DFT results

We ran HSE06-D3(BJ)//r2SCAN+rVV10 on the etch step (*Si)2CF2 + F(g) → (*Si)CF3 + *Si• (F• breaking the C-Si back bond, from the C side; once the site has reacted with 1 F2; C in place of the reacting Si atom) on F-terminated Si(100)-(2×1), one F per dimer atom (1.18 nm² cell) (remark: not checked against measurements; its electronic state is in doubt) and found that its reaction energy (from the separated reactants to the product) is -2.70 eV. When the reaction of adsorbed cyclo[C(CH2CH3)(O)CHCHCHCH] with adsorbed O to adsorbed cyclo[C(CH2CH3)(O)CHCCHCH] and OH on Ir(100) is calculated with RPBE//rev-vdW-DF2 (remark: not checked against measurements), the reaction energy (each species adsorbed separately) is 0.32 eV. We ran rev-vdW-DF2 on *CH3CH2OH → *CH3CHOH + *H on CH3*-precovered Ru(0001), 5.9 CH3* nm⁻² (1.02 nm² cell) (remark: not checked against measurements) and found that its reaction energy (each species adsorbed separately) is -0.03 eV. We ran PBE0-D3(BJ) on r2SCAN+rVV10 geometries on the reaction Si-CH3 + HBr → Si-Br + CH4 of one molecule with one Si-CH3 bond in hydrogenated a-SiC containing 42 atom % H (Si40C44H60 supercell) (at one 1.89 Å bond picked as typical, with the attacked Si bonded to 4 C, and the leaving C to 3 H and 1 Si at angles of 111°, 111° and 112° to the bond) (remark: the same calculation in r2SCAN+rVV10 missed its lab check on reaction energies; the glass is a bond-switching model) and found that its reaction energy (from the free gas and the empty glass, with the by-product removed to the gas, negative if favourable) is -1.35 eV. When the ligand transfer F* + Al(NMe2)3 → NMe2* + AlF(NMe2)2, which hands NMe2 to a top Zn atom (originally bonded to 4 F and 1 O) on fluorinated wurtzite ZnO (10-10) surface with an F coverage of 11.9 nm⁻² (1.34 nm² cell) is calculated with HSE06-D3(BJ)//r2SCAN+rVV10 (remark: not checked against measurements; the surface is metastable, as it has a lower form), the reaction energy (from the separated reactants to the separated products) is -1.08 eV and the reaction energy (from the separated reactants to the separated products, in the surface's lowest form found) is -1.05 eV. When Al(acac)Cl2(a) → AlCl2(a) + acac(a) on Al-terminated NiAl(100) (acac: acetylacetonate) is calculated with RPBE//rev-vdW-DF2 (remark: this method puts whole depositions too far uphill; an adsorbate has partly split), the reaction energy (each species adsorbed separately) is 0.30 eV. We ran RPBE//rev-vdW-DF2 on the dissociation of adsorbed CH3CH2CH2C into adsorbed CH3CH2CHC and H on the Al/Ru-terminated RuAl(110) surface (remark: not checked against measurements) and found that its reaction energy (each species adsorbed separately) is 0.09 eV. When the reaction Si-H + H2S → Si-SH + H2 of one molecule with one Si-H bond in amorphous Si:H at 10 at.% H concentration (cell composition H12Si108) (lowest found in a search over such bonds) is calculated with PBE0-D3(BJ) on r2SCAN+rVV10 geometries (remark: the same calculation in r2SCAN+rVV10 missed its lab check on reaction energies; a learned potential made the glass; some cells of the glass have a lower form), the reaction energy (from the free gas and the empty glass, with the by-product removed to the gas, negative if favourable) is -0.76 eV. When the reaction Ta(NH2)(Cp)* → Ta(NH2)* + (Cp)* on N-terminated ε-TaN(10-11) is calculated with RPBE//rev-vdW-DF2 (remark: this method puts whole depositions too far uphill), the reaction energy (each species adsorbed separately) is 1.12 eV. When the reaction La-O + CH3OH → La-OCH3 + H-O of one molecule with one La-O bond in LaAlO3 with an amorphous structure (lowest found in a search over such bonds) is calculated with r2SCAN on r2SCAN+rVV10 geometries (remark: the same calculation in r2SCAN+rVV10 missed its lab check on reaction energies; a learned potential made the glass; the search is unsure in glasses with a metal; the attacked bond doesn't fully break), the reaction energy (from the free gas and the empty glass, negative if favourable) is -0.86 eV. When the reaction O-H* + O-Zr(C5H5)(NMe2)2* → (O)2Zr(C5H5)(NMe2)* + HNMe2 (later ligand exchange; following O-H* + ZrCp(NMe2)3 → O-Zr(C5H5)(NMe2)2* + HNMe2; the grafted Zr is bonded to two O and one OH of the surface) on monoclinic ZrO2(001) bearing 7.5 bridging OH per nm² (hydroxylated) (1.07 nm² cell) is calculated with RPBE//r2SCAN+rVV10 (remark: not checked against measurements), the reaction energy (to the separated products) is -1.32 eV, the reaction energy (to the separated products, at the best site found) is -1.52 eV, the reaction energy (to the adsorbed products, before desorption) is -1.44 eV and the desorption energy of the gaseous product is 0.12 eV. When AlH(CH3)Cl* → AlH(CH3)* + Cl* on the Al-terminated Ni2Al3(10-11) surface is calculated with rev-vdW-DF2 (remark: this method puts whole depositions too far uphill), the reaction energy (each species adsorbed separately) is -0.08 eV. When the reaction SiBr* + H* → HBr* + Si* on W(110) is calculated with r2SCAN+rVV10//rev-vdW-DF2 (remark: not checked against measurements), the reaction energy (each species adsorbed separately) is 1.83 eV. We ran RPBE//r2SCAN+rVV10 on the reaction O-H* + Zr(NMe2)4 → O-Zr(NMe2)3* + HNMe2 (first ligand exchange) on amorphous SiO2 with 4.1 × 10¹⁴ OH groups/cm² (1.45 nm² cell) (remark: not checked against measurements; one patch of a glass that a learned potential made; other bonds change too) and found that its reaction energy (from the separated reactants to the separated products) is -0.30 eV, its reaction energy (from the separated reactants to the adsorbed products, before desorption) is -0.40 eV and its desorption energy of the gaseous product is 0.10 eV. We ran rev-vdW-DF2//r2SCAN+rVV10 on the reaction N-H* + MnCp2 → N-Mn(C5H5)* + CpH (first ligand exchange) on β-Si3N4(0001) with mixed NH2 (6.0 per nm²) and NH (6.0 per nm²) termination (1.50 nm² cell) (remark: not checked against measurements) and found that its reaction energy (from the separated reactants to the separated products) is 0.24 eV, its reaction energy (from the separated reactants to the separated products, at the best site found) is -0.18 eV, its reaction energy (from the separated reactants to the adsorbed products, before desorption) is 0.16 eV and its desorption energy of the gaseous product is 0.08 eV. When the reaction CH3OH* → CH3* + OH* on Si/Ti-terminated C54-TiSi2(131) (axes a < b < c) is calculated with optB88-vdW//rev-vdW-DF2 (remark: not checked against measurements), the reaction energy (each species adsorbed separately) is -1.28 eV. When the reaction Si-CH3 + HBr → Si-Br + CH4 of one molecule with one Si-CH3 bond in porous organosilicate glass (SiCOH) with two methyl groups to three Si (modelled as Si27C18O45H54) (at one 1.84 Å bond picked as typical, with the attacked Si bonded to 3 O and 1 C, and the leaving C to 3 H and 1 Si at angles of 110°, 110° and 112° to the bond) is calculated with PBE0-D3(BJ) on r2SCAN+rVV10 geometries (remark: the same calculation in r2SCAN+rVV10 missed its lab check on reaction energies; the glass is a bond-switching model), the reaction energy (from the free gas and the empty glass, with the by-product removed to the gas, negative if favourable) is -0.95 eV. We ran RPBE//r2SCAN+rVV10 on the reaction Sn (adatom) + Si (top layer) → Sn (top layer) + Si (adatom) (an adatom's exchange into the top layer) on clean Si(001)-2×1, strained by +1.5% in its plane (2.44 nm² cell) (remark: not checked against measurements) and found that its reaction energy is 0.23 eV. When the reaction Rh(MeCp)(chd)* + O* → Rh(chd)* + cyclo[C(CH3)(O)CHCHCHCH]* on Rh(100) (chd: 1,3-cyclohexadiene) is calculated with r2SCAN+rVV10//rev-vdW-DF2 (remark: this method puts whole depositions too far uphill; an adsorbed state has a lower form, perhaps behind a barrier), the reaction energy (each species adsorbed separately) is -2.41 eV. We ran r2SCAN on r2SCAN+rVV10 geometries on the reaction S-S + HBr → S-Br + H-S of one molecule with one S-S bond in amorphous GeS2 (at one 2.06 Å bond picked as typical, with the attacked S bonded to 2 S, and the leaving S to 1 S and 1 Ge at an angle of 96° to the bond) (remark: the same calculation in r2SCAN+rVV10 missed its lab check on reaction energies; a learned potential made the glass) and found that its reaction energy (from the free gas and the empty glass, negative if favourable) is 1.02 eV. When the reaction Zr(CH3O)(MeCp)2(CH3)* → Zr(MeCp)2(CH3)* + CH3O* on Si-terminated ZrSi2(021) (axes c < a < b) is calculated with RPBE//rev-vdW-DF2 (remark: this method puts whole depositions too far uphill), the reaction energy (each species adsorbed separately) is 0.14 eV. When SiCl2OH(ads) → SiCl2(ads) + OH(ads) on Mo/Si-terminated t-MoSi2(110) is calculated with RPBE//rev-vdW-DF2 (remark: not checked against measurements), the reaction energy (each species adsorbed separately) is 0.30 eV. We ran HSE06-D3(BJ)//r2SCAN+rVV10 on the ligand transfer F* + AlCl(CH3)2 → Cl* + AlF(CH3)2, which hands Cl to a top In atom (originally bonded to 6 F; already with 2 Cl in place of as many F) on (01-12)-oriented InF3 surface (1.17 nm² cell) (remark: not checked against measurements; the ligand ends on another atom) and found that its reaction energy (from the separated reactants to the separated products) is -0.26 eV. When Me-amd* + H2O* → HMe-amd* + OH* on the Co(0001) surface (HMe-amd: N,N'-dimethylacetamidine, Me-amd: N,N'-dimethylacetamidinate) is calculated with r2SCAN+rVV10//rev-vdW-DF2 (remark: not checked against measurements), the reaction energy (each species adsorbed separately) is -0.46 eV. We ran r2SCAN on r2SCAN+rVV10 geometries on the reaction Si-O + NH3 → Si-NH2 + H-O of one molecule with one Si-O bond in TiSi2O6 with an amorphous structure (mean over 3 typical bonds) (remark: the same calculation in r2SCAN+rVV10 missed its lab check on reaction energies; a learned potential made the glass; the search is unsure in glasses with a metal; at some sites the attacked bond doesn't fully break; at some sites it includes a lasting rearrangement of the glass) and found that its reaction energy (from the free gas and the empty glass, negative if favourable) is 0.98 eV. We ran RPBE//rev-vdW-DF2 on the reaction Hf(CH3O)(MeCp)2(NH3)* → Hf(CH3O)(MeCp)2(NH2)* + H* on Hf/N-terminated HfN(100) (remark: this method puts whole depositions too far uphill) and found that its reaction energy (each species adsorbed separately) is -1.82 eV. We ran optB88-vdW//rev-vdW-DF2 on the elementary step N2H4(ad) → NH2NH(ad) + H(ad) on acac-modified Mo(110) (ligand density 2.3 nm⁻²) (1.75 nm² cell, acac: acetylacetonate) (remark: not checked against measurements; the layer has a lower arrangement that the search missed) and found that its reaction energy (each species adsorbed separately) is -0.49 eV. We ran PBE0-D3(BJ) on r2SCAN+rVV10 geometries on the reaction Zr-O + HCl → Zr-Cl + H-O of one molecule with one Zr-O bond in Zr2Al2O7 with an amorphous structure (at one 2.06 Å bond picked for a low transition state, with the attacked Zr bonded to 7 O, and the leaving O to 1 Al and 2 Zr at angles of 101° and 137° to the bond) (remark: the same calculation in r2SCAN+rVV10 missed its lab check on reaction energies; a learned potential made the glass; other bonds change too; the search is unsure in glasses with a metal; the molecule falls apart with no barrier; the attacked bond doesn't fully break) and found that its reaction energy (from the free gas and the empty glass, negative if favourable) is -0.35 eV. We ran rev-vdW-DF2//r2SCAN+rVV10 on the ligand transfer Cl* + Hdmae → dmae* + HCl (dmae = 2-dimethylaminoethoxide), which hands dmae to a top Mg atom (originally bonded to 5 Cl) on (10-14)-oriented MgCl2 surface (1.56 nm² cell) (remark: not checked against measurements; the product has a lower form) and found that its reaction energy (from the separated reactants to the separated products) is -0.37 eV and its desorption energy of the gaseous product is 0.29 eV. When the reaction AlMe3 → AlMe2* + Me* (dissociative adsorption) on unpassivated Pt(111) surface (1.07 nm² cell) is calculated with rev-vdW-DF2//r2SCAN+rVV10 (remark: not checked against measurements; its electronic state is in doubt; other bonds change too), the reaction energy (from the separated reactants to the product) is -3.34 eV. When the reaction Al(CH3CH(CH2)CH3)2(hfac)* → Al(CH3CH(CH2)CH3)2* + hfac* on Al/Cu-terminated η2-CuAl(001) (axes b < c < a) (hfac: hexafluoroacetylacetonate) is calculated with RPBE//rev-vdW-DF2 (remark: this method puts whole depositions too far uphill), the reaction energy (each species adsorbed separately) is 0.48 eV. When the reaction SiH3* → SiH2* + H* (decomposition of an adsorbed fragment; the group's H moves to a surface C atom that is two bonds from its site) at two neighbouring top atoms (C-SiH3 and bare C) on otherwise H-covered diamond(111) (0.88 nm² cell) is calculated with r2SCAN+rVV10 (remark: not checked against measurements), the reaction energy is -0.40 eV.